Computed values

A 2D form of ordered In0.5Ga0.5Se (two layers, turned 180°, Se over Se) was studied in PBE+D3 (remark: doubtful), where its E_vac − E_VBM equals 5.49 eV.